## BaGa2As2 (P21/c, monoclinic)
an independent-particle absorption spectrum (r²SCAN, shifted to HSE06's gap) results
electronic permittivity by independent particles: 11.39
long-wave birefringence by independent particles: 0.233
long-wave refractive index by independent particles: 3.38
spread of the onset of absorption between polarisations: 0.09 eV
calculated height of the onset of absorption above the band gap: 0.25 eV

## LiSn2 (Pbam), no spin
r²SCAN results
volume: 22.9 Å³ per atom

## AlIBr2 (Cm, monoclinic), temperature: 300, carriers: holes, doping: 19
r²SCAN's bands with HSE06's correction to the gap (with spin-orbit coupling) results
calculated band gap with spin-orbit coupling: 3.36 eV

## PtSe2 (P21/c)
r²SCAN+D4 results
density: 8.60 g/cm³
energy above competing phases: 109 meV/atom
experiment: PtSe2 (P-3m1): density 9.53 g/cm³